Calculated properties

orthorhombic Li$_{3}$In$_{2}$Se$_{4}$F (space group Cmc2$_{1}$); r²SCAN; magnetic moment per atom: 0.00 Bohr magnetons per atom
monoclinic indium tantalum oxide InTaO$_{2}$ (space group P2$_{1}$/m); r²SCAN; magnetic moment per atom: 0.00 Bohr magnetons per atom
tetragonal strontium yttrium tin nitride Sr$_{2}$YSnN$_{3}$ (space group I$\bar{4}$2m); r²SCAN; magnetic moment per atom: 0.00 Bohr magnetons per atom
monoclinic AlPO$_{4}$ (space group P2$_{1}$); DD-r2SCANH; energy by which the lowest direct gap exceeds the band gap with the DD-r2SCANH functional: 0.00 eV
orthorhombic Sr$_{3}$GeBr$_{2}$ (space group Immm); r2SCAN+rVV10; modulus of elasticity in shear: 17 GPa; Young's modulus: 42 GPa
orthorhombic Mn$_{2}$VSbTe$_{2}$ (space group Cmcm); r2SCAN+rVV10; magnetic moment per atom: 0.00 Bohr magnetons per atom
triclinic silver scandium zirconium telluride Ag$_{3}$ScZrTe$_{5}$ (space group P$\bar{1}$); r2SCAN+rVV10; formation energy from the elements: -0.69 eV atom⁻¹
tetragonal TiW$_{7}$ intermetallic (space group P4/mmm); r²SCAN; D$_{calc}$: 17.50 g/cc; formation energy with respect to competing phases: 0 meV/atom; cohesion energy: 7.62 eV atom⁻¹; Fermi-level density of states: 0.35 per eV per atom